{"formula": "NiF2 (110) surface", "case": "reaction Ni* + 2 F* + 2 Si(CH3)3(OCH3)(g) → Ni vacancy + Ni(OCH3)2(g) + 2 SiF(CH3)3(g) at a top Ni atom (originally bonded to 5 F), 1.20 nm^2 surface supercell", "xc": "r2SCAN+rVV10", "remark": "this method missed its lab check on which materials etch", "energy change of the overall reaction per etched atom [eV]": 4.81}
{"formula": "Mg1 Se2 Zn1", "sg": "P-4m2", "case": "W on the Zn site (WZn), alloy with an ordered atomic arrangement", "xc": "DFT-HSE06", "FWHM at 300 K of the luminescence from electron capture by a centre of charge +2 [eV]": 0.37}